| Crystal | Symmetry | System | Theory | Remark | Minimum Pd–N interatomic distance in charge state +2 [Å] |
|---|---|---|---|---|---|
| α-Si₃N₄ | P31c | Pd interstitial | r2SCAN | this charge state isn't settled | 2.35 |